Calculated properties

With PBEsol on HSE06 geometries, we obtain for the F–Mo complex (F_i–Mo_In) in bixbyite indium(III) oxide in Ia-3, no. 206 (charge 0, spin 1, on the In site with 6 O at a mean 2.19 Å, about C1 symmetry, nucleus: Mo with 6 O at 1.96 to 2.17 Å and 1 F at 2.07 Å, part of the defect and with the most spin) (remark: transition-metal guests' couplings missed their lab check; the orbital term is left out, and may be large) an isotropic hyperfine coupling constant a_iso of ⁹⁵Mo of 54.5 MHz and a molybdenum-95 axial hyperfine coupling b (A∥ = a + 2b) of -9.14 MHz.
Calculations on the removal of one surface atom as MgCl2(g) on hydroxyl-terminated MgO(111) slab (13.1 bridging OH/nm²) that has adsorbed 6.6 HCl/nm² (0.92 nm² cell) with HSE06//r2SCAN+rVV10 (remark: not checked against measurements; a rebuilt layer, which a real surface needn't reach; an upper bound) yield an energy of removal at the most favourable site found, using surface ligands where any are needed of 2.38 eV.
Calculations on the H–Mn complex (H_i–Mn_Ga) in gallium nitride (GaN) (charge +1, spin 2, about Cs symmetry) with PBEsol on HSE06 geometries yield a total gallium spin population of 0.13 electrons, a total hydrogen spin population of 0.10 electrons, a total manganese spin population of 3.39 electrons and a total nitrogen spin population of 0.38 electrons.
With ωB97X-D3(BJ), we obtain for an intermediate species in the vapor-phase ligand exchange of Hf(CH3)Cl3 with Al(CH3)3 producing Hf(CH3)2Cl2 and Al(CH3)2Cl (singlet, with both the old and the new bonds) an Al–Cl separation for the bond created by the reaction of 2.26 Å and a Mayer bond order of the Al–Cl bond formed in the reaction of 0.68.
With LDA, we obtain for a bilayer of SnSSe (Se-Sn-S from the bottom) on SnS2 in AbC BaC stacking (sites lettered from the bottom, anions in capitals, strained to a common lattice) (remark: not checked against measurements) a stacking energy with respect to AbC AcB of 4.51 meV per unit cell, a spacing of the atomic planes bounding the van der Waals gap of 2.839 Å, a potential step (top vacuum minus bottom vacuum) of -214.3 mV, a rigid-layer shear mode frequency of 20.7 cm-1 and an out-of-plane rigid-layer mode frequency of 33.6 cm-1.
With harmonic transition-state theory on r2SCAN+rVV10//rev-vdW-DF2, we obtain for the reaction Al(CH3O)* → Al* + CH3O* on Al-terminated D023-ZrAl3(110) (remark: the same calculation in rev-vdW-DF2 missed its lab check on barriers; the barrier may be far too high, as the top wasn't joined to the reactant; no saddle, as the path falls straight to the products) a log₁₀ of the forward rate constant kf (s⁻¹) at 200 °C of 8.7, a log₁₀ of the forward rate constant kf (s⁻¹) at 300 °C of 9.5, a log₁₀ of the forward rate constant kf (s⁻¹) at 400 °C of 10.0 and a log10(k_rev/s⁻¹) at 300 °C, per site at unit coverages of 5.0.
Calculations on Si diffusion along the coincidence interface between Rh (111) and the O-terminated (0001) face of α-quartz SiO2 (matched at 13:4 surface cells, rotated by 13.9°, SiO2 strained by -1.5% and -1.5%) with GGA-PBEsol (remark: the same calculation in r2SCAN missed its lab check; an idealized interface; metastable, as the host can rebuild around the defect) yield a segregation energy from the energetically most favorable site in bulk rhodium (negative if exothermic) of -2.79 eV.
With r2SCAN+rVV10, we obtain for acetylacetone (enol) adsorbed on bare 4H-SiC(11-20) (coverage 0.93 per nm², intact) (remark: at best metastable, as a reacted form is lower in r2SCAN+rVV10) a shortest C(adsorbate)-Si(surface) bond length of 1.92 Å, a shortest O(adsorbate)-Si(surface) bond length of 1.67 Å, a shortest C(ads)–C(surf) bond of 1.61 Å, a largest C-C bond length change, adsorbed minus free molecule of 0.190 Å, a largest adsorption-induced change in C-O bond length of 0.159 Å and a largest adsorption-induced change in O-H bond length of -0.053 Å.
With r2SCAN+rVV10, we obtain for a slab of Pca2_1 Hf0.5Zr0.5O2(111) in contact on both sides with the (111) surface of short-circuited platinum electrodes (6 cation planes thick, ordered alloy, fcc Pt strained to fit the film, abrupt single-domain model, polarization counted from cubic fluorite, with 1/2 O added for each outermost cation at its top interface, polarized away from the top interface, planes counted from the interface that the polarization points away from) (remark: not checked against measurements; an electrode reconstructed) a local density of states at the Fermi energy in cation plane 1 of 0.015 per eV per cation, a local density of states at the Fermi energy in cation plane 2 of 0.0011 per eV per cation, a local density of states at the Fermi energy in cation plane 3 of 7.6e-05 per eV per cation, a local density of states at the Fermi energy in cation plane 4 of 0.00011 per eV per cation, a local density of states at the Fermi energy in cation plane 5 of 0.0020 per eV per cation and a local density of states at the Fermi energy in cation plane 6 of 0.028 per eV per cation.
With LAK on r2SCAN geometries, we obtain for an O atom (bonded to 4 Zn at 1.95 to 2.02 Å) in amorphous indium zinc oxide with an atomic In:Zn ratio of 1:3 (defect-free, quenched sample 7) (remark: such values missed their lab check; a learned potential made the glass) a ¹⁷O NMR quadrupolar coupling parameter C_Q of -1.49 MHz.
With r2SCAN+rVV10 with HSE06 band edges + a hydrogenic model with r2SCAN's band mass, we obtain for a Zn interstitial defect (Zn_i) in rhombohedral bismuth telluride in R-3m, no. 166 (in the growth that favours it most, with chemical potentials relative to the elements of -0.62 eV for Zn) (remark: a lower state may be missing; not checked against measurements) an E_f(q = +1, EF = E_VBM) of 0.64 eV and an E_f(q = 0, EF = E_VBM) of 1.48 eV.
Calculations on interstitial Cl near the interface of SiO2 on Si3N4 (2.5 Å into the amorphous SiO2 from interface 2, bonded to 1 N at charge +1, bonded to 1 Si at charge -1, Fermi level at the VBM of amorphous Si3N4, against Cl2 molecules) with HSE (remark: one site in one model; its depth differs with its charge; not checked against measurements) yield a defect formation energy E_f for q = +1 of 1.84 eV.
With r²SCAN, we obtain for a metal with a share of the trapped electrons at an O vacancy holding one H (charge -1; with two electrons trapped on metals) in a-InGaZnO4 at a low density of 5.53 g/cm³ (remark: such values missed their lab check; a learned potential made the glass; some sites may ionize in a larger cell; some sites aren't minima in HSE06; some sites include a lasting rearrangement of the glass; most sites are probably less stable than at charge +1) a magnitude of the ⁶⁷Zn quadrupole coupling constant C_Q, averaged over 12 sites where the metal is Zn of 32.3 MHz, a minimum magnitude of the ⁶⁷Zn quadrupolar coupling constant C_Q over 12 sites where that atom is Zn of 17.5 MHz, a highest absolute value of C_Q(⁶⁷Zn) across 12 Zn-occupied sites of 50.0 MHz and a ⁶⁷Zn NQCC (C_Q) magnitude scatter (1σ, N = 12 Zn sites) of 10.1 MHz.
Calculations on the band of the symmetric Si-N stretch of NH bonded to two Si (mixed with the motion of the slab's own bonds; bend of SiH bonded to two Cl and N; one mode per cell) at the reacting site after the step N-H* + SiHCl3 → N-SiHCl2* + HCl on β-Si3N4(0001) with 6.0 NH2/nm² and 6.0 NH/nm² (1.5 nm² cell) with rev-vdW-DF2 (remark: not checked against measurements; the product may have lower forms; less sure, as it couples to atoms that were held) yield an IR intensity per cell with the field normal to the surface of 0.4 km/mol.
With r2SCAN+rVV10 on rescaled rev-vdW-DF2 geometries, we obtain for N diffusing inward at the Si-terminated C49-TiSi2(021) surface (axes a < c < b, the most weakly bound atom of an adsorbed layer of 9.8 N atoms/nm² (8 per cell), with the others left on the surface, from its most stable site on the surface to that up to 2.37 Å deep) (remark: not checked against measurements; the real surface would probably be partly covered by its own adatoms; the layer reconstructs the surface, and other reconstructions may be lower; metastable, as a structure with one of the layer's atoms under the surface lies lower; a lower route may have been missed; the highest saddle may be that of a move along the surface; not the effective barrier, as the route passes a lower minimum that would trap the atom) an energy of the saddle point relative to the starting site, without zero-point energy of 0.39 eV.
With r2SCAN+rVV10, we obtain for the reaction Si-N + HCl → Si-Cl + H-N of one molecule with one Si-N bond in amorphous Hf2Si2O5N2 network (at one 1.72 Å bond picked as typical, with the attacked Si bonded to 2 O and 2 N, and the leaving N to 3 Si at angles of 109° and 128° to the bond) (remark: this method missed its lab check on reaction energies; a learned potential made the glass; other bonds change too; the search is unsure in glasses with a metal; the attacked bond doesn't fully break) a reaction free energy (25 °C, 1 bar of each gas) of 1.27 eV, a reaction free energy (400 °C, 1 bar of each gas) of 1.88 eV and a reaction free energy (900 °C, 1 bar of each gas) of 2.67 eV.